When the hafnium aluminum oxide Hf3AlO in Cmcm, #63 is calculated with the RPA on formation and cohesion (on r2SCAN's orbitals), the RPA atomization energy per atom is 6.18 eV per atom and the energy of formation from the elements within the RPA is -1.24 eV per atom.
When TaZn2Al in P4/mmm is calculated with the RPA on formation and cohesion (on r2SCAN's orbitals), the RPA atomization energy per atom is 3.56 eV per atom and the energy of formation from the elements within the RPA is -0.19 eV per atom.
When AgAu3In in P21/m is calculated with the RPA on formation and cohesion (on r2SCAN's orbitals), the RPA atomization energy per atom is 3.11 eV per atom.
When Zr2Se3S3 in Pm, #6 is calculated with the RPA on formation and cohesion (on r2SCAN's orbitals), the RPA atomization energy per atom is 4.67 eV per atom.
We ran the RPA on formation and cohesion (on r2SCAN's orbitals) on Sr5Ca3Si4 in Pm and found that its RPA atomization energy per atom is 3.00 eV per atom and its energy of formation from the elements within the RPA is -0.48 eV per atom.
When LiSCN in Pnma, #62 is calculated with the RPA on formation and cohesion (on r2SCAN's orbitals), the RPA atomization energy per atom is 4.45 eV per atom and the energy of formation from the elements within the RPA is -0.44 eV per atom.
When ilmenite AgSbO3 in R-3 is calculated with the RPA on formation and cohesion (on r2SCAN's orbitals), the RPA atomization energy per atom is 3.71 eV per atom and the energy of formation from the elements within the RPA is -1.14 eV per atom.
When D019 Fe3Sn in P63/mmc is calculated with the RPA on formation and cohesion (on r2SCAN's orbitals), the RPA atomization energy per atom is 3.98 eV per atom.
We ran the RPA on formation and cohesion (on r2SCAN's orbitals) on cubic perovskite SrSiO3 and found that its RPA atomization energy per atom is 5.73 eV per atom and its energy of formation from the elements within the RPA is -3.06 eV per atom. As measured, SrSiO3 (C2/c) has a formation enthalpy of -371.2 kcal/mol (single crystal, 298 K).
When Ba4MgSi2N6 in Fddd, #70 is calculated with the RPA on formation and cohesion (on r2SCAN's orbitals), the RPA atomization energy per atom is 4.63 eV per atom and the energy of formation from the elements within the RPA is -1.08 eV per atom.
When In2Se2S in I41md is calculated with the RPA on formation and cohesion (on r2SCAN's orbitals), the RPA atomization energy per atom is 3.08 eV per atom.
We ran the RPA on formation and cohesion (on r2SCAN's orbitals) on the barium indium arsenide BaInAs in Pnma, #62 and found that its RPA atomization energy per atom is 3.29 eV per atom and its energy of formation from the elements within the RPA is -0.93 eV per atom.
When Tc2FeAl3 intermetallic in Pmmm, #47 is calculated with the RPA on formation and cohesion (on r2SCAN's orbitals), the RPA atomization energy per atom is 4.82 eV per atom and the energy of formation from the elements within the RPA is -0.194 eV per atom.
When LiBSe2 in I-42d, #122 is calculated with the RPA on formation and cohesion (on r2SCAN's orbitals), the RPA atomization energy per atom is 3.65 eV per atom and the energy of formation from the elements within the RPA is -0.71 eV per atom.
We ran the RPA on formation and cohesion (on r2SCAN's orbitals) on α-LiAlO2 in R-3m and found that its RPA atomization energy per atom is 5.44 eV per atom and its energy of formation from the elements within the RPA is -3.05 eV per atom. Experiment gives LiAlO2 (γ, P41212) a formation enthalpy of -1188.7 kJ/mol (298.15 K, solution calorimetry).
When FeCo4 in I4/m is calculated with the RPA on formation and cohesion (on r2SCAN's orbitals), the RPA atomization energy per atom is 4.21 eV per atom.
When Hf2ZrB6 in P6/mmm is calculated with the RPA on formation and cohesion (on r2SCAN's orbitals), the RPA atomization energy per atom is 6.84 eV per atom.
We ran the RPA on formation and cohesion (on r2SCAN's orbitals) on the barium magnesium fluoride BaMgF4 in Cmcm, #63 and found that its RPA atomization energy per atom is 4.98 eV per atom and its energy of formation from the elements within the RPA is -3.97 eV per atom.
We ran the RPA on formation and cohesion (on r2SCAN's orbitals) on BaAlSi5O2N7 in P1, #1 and found that its RPA atomization energy per atom is 5.83 eV per atom and its energy of formation from the elements within the RPA is -1.72 eV per atom.
When fluorite-type CoSi2 is calculated with the RPA on formation and cohesion (on r2SCAN's orbitals), the RPA atomization energy per atom is 4.70 eV per atom. In experiments on it, the cohesive energy is 341.1 kcal/mol (latent heat of sublimation).
We ran the RPA on formation and cohesion (on r2SCAN's orbitals) on TiCu4Al intermetallic in P3m1, #156 and found that its RPA atomization energy per atom is 3.60 eV per atom.
When CaAsP2 in P-1, #2 is calculated with the RPA on formation and cohesion (on r2SCAN's orbitals), the RPA atomization energy per atom is 3.43 eV per atom.
We ran the RPA on formation and cohesion (on r2SCAN's orbitals) on the lithium calcium silicide LiCa2Si2 in C2/m, #12 and found that its RPA atomization energy per atom is 3.11 eV per atom and its energy of formation from the elements within the RPA is -0.412 eV per atom.
We ran the RPA on formation and cohesion (on r2SCAN's orbitals) on RaSbO2I in Cmcm, #63 and found that its RPA atomization energy per atom is 4.08 eV per atom and its energy of formation from the elements within the RPA is -2.041 eV per atom.